[PBE] ScAlN2 [P3m1], on the lattice of AlGaN2: lowest optical phonon at the zone centre (negative if imaginary) = 179.1 cm⁻¹, mean electronic relative permittivity = 5.825, long-wavelength refractive index (mean over directions) = 2.413, birefringence (extraordinary less ordinary index) = -0.035
[SevenNet-l3i5 (machine-learned potential)] WMoP2I2 [P-6m2] (remark: doubtful: it includes the strain energy of another functional's geometry): formation energy = 0.16 eV per atom
[PBEsol] ordered TlGaSe0.5Te1.5 [Fmm2]: volume = 29.2 Å³ per atom
[PBE] fluorite-type chromium dihydride (remark: not the ground state): magnetic moment = 0.29 μB per atom
[optB88-vdW] ZrMoS4, free-standing 2D crystal: density of states within about 0.2 eV of the Fermi level = 0.629 states/eV per atom
[PBEsol] LaScO3 (lanthanum scandate) [R-3c], at 3 GPa: hole mass (harmonic mean over directions) = 0.805 m_e
[PBEsol] ordered Ge0.125Si0.875 [R3], +2.4% biaxial strain in the (0001) plane: computed band gap = 0.00 eV
[LAK] La2FeAlO6 [I4/m], +3% biaxial strain in the (110) plane: largest spin moment on one atom = 4.141 μB
[PBE] MgFeCr4O8 [Imm2], +1.5% uniaxial strain along [100]: computed band gap = 0.00 eV
[PET-OMat-S+D3(BJ) (machine-learned potential)] Ga8Se5S3 [P3m1]: lowest optical phonon at the zone centre (negative if imaginary) = 14.14 cm⁻¹
[PBEsol] TaNbO5 [Pmn2_1], +0.75% biaxial strain in the (010) plane: longest distance from Nb to its first shell of neighbours = 2.240 Å, strain normal to the (010) plane = -0.383 %
[rev-vdW-DF2] orthorhombic palladium disulfide, -1.5% biaxial strain in the (001) plane, other dimensions held: energy relative to the unstrained cell = 6.402 meV/atom, mean in-plane stress, positive in tension = -3.608 GPa
[vdW-DF-cx] CsCl-type MnZn: largest spin moment on one atom = 3.304 μB; vs expt.: Mn0.50Zn0.50 (alloy, β1, CsCl type, Pm-3m): ordered moment 3.4 μB (for Mn, canted, total Mn moment, neutron diffraction)
[SevenNet-0 (machine-learned potential)] Al7PAs6 [R3m]: lowest optical phonon at the zone centre (negative if imaginary) = 40.93 cm⁻¹
[rev-vdW-DF2] Ge2Sc2Te5 [P-3m1], -0.75% uniaxial strain along [0001]: computed smallest direct gap = 0.747 eV
[PBE+D3(BJ)] ordered WS1.75Te0.25 [Cm], -0.8% uniaxial strain along [100]: longest distance from Te to its first shell of neighbours = 2.707 Å, mean transverse strain = 0.168 %